DFT results

Within PBEsol, with the gap widened to HSE06's, zinc-blende BePo is found to have an optical dielectric constant ε_∞ with the gap opened to match HSE06 of 8.3 and a total (electronic + ionic) dielectric constant with the gap shifted to that of HSE06 of 9.5.
Within PBEsol, with the gap widened to HSE06's, K3Ag3P2 (space group R-3m, no. 166) is found to have an optical dielectric constant ε_∞ with the gap opened to match HSE06 of 7.1 and a total (electronic + ionic) dielectric constant with the gap shifted to that of HSE06 of 13.1.
Within PBEsol, with the gap widened to HSE06's, BeTe (space group F-43m, no. 216) (carriers: electrons) is found to have an optical dielectric constant ε_∞ with the gap opened to match HSE06 of 6.7 and a total (electronic + ionic) dielectric constant with the gap shifted to that of HSE06 of 7.9.
Within PBEsol, with the gap widened to HSE06's, K2NaAlAs2 (space group Ibam) is found to have an optical dielectric constant ε_∞ with the gap opened to match HSE06 of 5.7 and a total (electronic + ionic) dielectric constant with the gap shifted to that of HSE06 of 10.7.
CdSc2O4 (space group Fd-3m, no. 227) was studied in PBEsol, with the gap widened to HSE06's, where its optical dielectric constant ε_∞ with the gap opened to match HSE06 equals 4.0 and its total (electronic + ionic) dielectric constant with the gap shifted to that of HSE06 equals 16.8.
zinc-blende GaAs (space group F-43m, no. 216) was studied in PBEsol, with the gap widened to HSE06's, where its optical dielectric constant ε_∞ with the gap opened to match HSE06 equals 11.3 and its total (electronic + ionic) dielectric constant with the gap shifted to that of HSE06 equals 13.3.
Within PBEsol, with the gap widened to HSE06's, Li2Si2O5 (space group Ccc2, no. 37) is found to have an optical dielectric constant ε_∞ with the gap opened to match HSE06 of 2.3 and a total (electronic + ionic) dielectric constant with the gap shifted to that of HSE06 of 5.0.
Ag2GeS3 (space group Cc, no. 9) was studied in PBEsol, with the gap widened to HSE06's, where its optical dielectric constant ε_∞ with the gap opened to match HSE06 equals 6.6 and its total (electronic + ionic) dielectric constant with the gap shifted to that of HSE06 equals 10.1.
Within PBEsol, with the gap widened to HSE06's, CaGeF6 (space group R-3, no. 148) is found to have an optical dielectric constant ε_∞ with the gap opened to match HSE06 of 1.9 and a total (electronic + ionic) dielectric constant with the gap shifted to that of HSE06 of 5.3.
Within PBEsol, with the gap widened to HSE06's, MgMoN2 (space group P6_3/mmc, no. 194) is found to have an optical dielectric constant ε_∞ with the gap opened to match HSE06 of 10.6 and a total (electronic + ionic) dielectric constant with the gap shifted to that of HSE06 of 14.7.
Within PBEsol, with the gap widened to HSE06's, Cu2MgSiTe4 (space group I-42m, no. 121) is found to have an optical dielectric constant ε_∞ with the gap opened to match HSE06 of 8.6 and a total (electronic + ionic) dielectric constant with the gap shifted to that of HSE06 of 10.2.
Within PBEsol, with the gap widened to HSE06's, Cu2GaBSe4 (space group I-4) is found to have an optical dielectric constant ε_∞ with the gap opened to match HSE06 of 8.2 and a total (electronic + ionic) dielectric constant with the gap shifted to that of HSE06 of 10.1.